DFT results

When a Si dangling bond (backed by two O and one Si) with added F near the interface of SiO2 on Si0.75Ge0.25(110) strained to Si (1.4 Å deep in a-SiO2, measured from interface 1) is calculated with HISS (remark: one site in one model; shallow levels aren't counted; a lower structure may be missing), the charge state stable throughout the band gap of Si0.75Ge0.25 is 0.00 e.
When B on Si's site with added H near the interface of HfO2/SiO2 on Si0.75Ge0.25(001) strained to Si (Si0.75Ge0.25 side, 3.1 Å from interface 1, i.e. the upper (001) face of Si0.75Ge0.25 meeting SiO2) is calculated with DFT-HSE06 (remark: one site in one model; shallow levels aren't counted), the charge state stable throughout the band gap of Si0.75Ge0.25 is 0.00 e.